DFT (LDA) predicts that Ni$_{3}$CoSi$_{4}$ (Pm, no. 6) ((100) biaxial strain, ε$_{∥}$ = +3%, ε$_{⊥}$ = 0) has an average DOS within approximately ±0.2 eV of the Fermi level of 0.296 states/eV per atom.
MS2 predicts that SnSi$_{4}$C$_{2}$Ge$_{3}$ (Cm, no. 8) (-1% uniaxial deformation along [001]) has an average DOS within approximately ±0.2 eV of the Fermi level of 0.037 states/eV per atom.
DFT-PBE predicts that VWN2 (P4/mmm) has an average DOS within approximately ±0.2 eV of the Fermi level of 0.734 states/eV per atom, a mean Fermi velocity ⟨v$_{F}$⟩ of 4.290 10⁵ m/s, a spin polarization P close to the Fermi level of 17.90 % and a largest single-site spin moment (m$_{max}$) of 1.002 Bohr magnetons.
DFT-PBEsol predicts that beta-Ni$_{2}$ThP$_{2}$ ((100) biaxial strain, ε = +1.5%) has an average DOS within approximately ±0.2 eV of the Fermi level of 0.450 states/eV per atom, a strain energy of 5.164 meV atom⁻¹ and a mean biaxial stress (tension positive) of 3.684 GPa.
DFT-PBE gives Pb$_{2}$SrBaO$_{6}$ (P4/mmm, no. 123) (remark: doubtful) an average DOS within approximately ±0.2 eV of the Fermi level of 0.147 states/eV per atom.
DFT-PBE predicts that PbRuO3Se (Amm2) has an average DOS within approximately ±0.2 eV of the Fermi level of 0.566 states/eV per atom, a spin polarization P close to the Fermi level of 25.07 % and a largest single-site spin moment (m$_{max}$) of 0.611 Bohr magnetons.
revPBE predicts that VTi3Si2Ge2 (Pm) (on the lattice of HfTi3Si2Ge2) has an average DOS within approximately ±0.2 eV of the Fermi level of 0.583 states/eV per atom.
DFT (LDA) gives NbSrO$_{3}$ (P4/mbm, no. 127) (+1.6% strain along the [001] axis, no transverse cell relaxation) an average DOS within approximately ±0.2 eV of the Fermi level of 0.253 states/eV per atom, a strain energy of 3.512 meV atom⁻¹ and a uniaxial stress (+ tensile, − compressive) of 5.756 GPa.
revTPSS gives L21 AlFeCo$_{2}$ (+1.5% uniaxial deformation along [001]) (remark: doubtful) an average DOS within approximately ±0.2 eV of the Fermi level of 0.233 states/eV per atom and a spin polarization P close to the Fermi level of 81.86 %.
DFT-PBE predicts that Ta2WMo2 (C2/m) (+1.5% biaxial strain in the (001) plane) has an average DOS within approximately ±0.2 eV of the Fermi level of 0.498 states/eV per atom.
DFT-PBEsol gives NbCrN$_{2}$ (P4/mmm, no. 123) (+0.8% uniaxial deformation along [001]) an average DOS within approximately ±0.2 eV of the Fermi level of 0.456 states/eV per atom, a mean Fermi velocity ⟨v$_{F}$⟩ of 5.989 10⁵ m/s, a spin polarization P close to the Fermi level of 4.29 %, a largest single-site spin moment (m$_{max}$) of 2.137 Bohr magnetons, a strain energy of 1.268 meV atom⁻¹ and a uniaxial stress (+ tensile, − compressive) of 5.068 GPa.
DFT-PBEsol predicts that TaNb (Pm-3m) (on the lattice of TaW) has an average DOS within approximately ±0.2 eV of the Fermi level of 1.307 states/eV per atom, a mean Fermi velocity ⟨v$_{F}$⟩ of 6.100 10⁵ m/s, a G$_{Hill}$ of 61.33 GPa, an aggregate Young's modulus Y (VRH) of 169.8 GPa, a C$_{11}$ of 341.1 GPa and a C$_{12}$ of 197.1 GPa.
DFT (r2SCAN) predicts that Ge$_{2}$C (Imm2, no. 44) has an average DOS within approximately ±0.2 eV of the Fermi level of 0.033 states/eV per atom.
PBEsol+D3 predicts that InCa (Pm$\bar{3}$m, no. 221) has an average DOS within approximately ±0.2 eV of the Fermi level of 0.491 states/eV per atom and a mean Fermi velocity ⟨v$_{F}$⟩ of 8.843 10⁵ m/s.
DFT-PBEsol predicts that In (I41/amd) has an average DOS within approximately ±0.2 eV of the Fermi level of 0.529 states/eV per atom and a mean Fermi velocity ⟨v$_{F}$⟩ of 13.21 10⁵ m/s.
PBE+D3(BJ) gives Li2PbNSb (P4/mmm) an average DOS within approximately ±0.2 eV of the Fermi level of 0.583 states/eV per atom.